DFT results

clean ZnS(110) in the B3 (zinc-blende) structure, etch step *ZnBr + HBr(g) → *ZnBr-Br + H (on 1 S), where Br is shared with Zn (HBr splitting its H-Br bond; once the site has reacted with 1 HBr), cell area 1.22 nm² by r2SCAN+rVV10 → length of the new Zn-Br bond in the product 2.42 Å